{"formula": "TiV3O6", "sg": "R3, no. 146", "xc": "HSE06", "net magnetic moment μ [μ_B/atom]": 0.70}